Simulation summary

At the HSE03 level, orthorhombic magnesium silicon nitride (space group Pna21, no. 33) shows a computed energy band gap of 5.27 eV. Measurements on it find a band gap of 5.6 eV (X-ray emission and absorption).
At the PBE level, hafnium orthosilicate (space group F-43m, no. 216) (fixed GeSiO4 cell) (remark: doubtful) shows a hole eff. mass (directional harmonic avg.) of 1.986 mₑ.
According to LDA, ZrTi3N4 (space group Cmmm) has a N(E) within ~0.2 eV of EF of 0.419 states/eV per atom.
At the PBE level, sulphur (space group P3221, no. 154) (remark: doubtful: the cell is unstable against strain in DFT) shows an E_VRH of 10.29 GPa and a Poisson's ratio (Hill) of 0.257. Experiment gives S (Fddd) a Young's modulus of 19.5 GPa. Experiment gives S (amorphous, glassy) a Poisson's ratio of 0.379 (273 K).